Calculated properties

Q: What does r2SCAN+D3 give for triclinic SiH5F3 [#1]?
A: The volume per atom is 12 Å3/atom.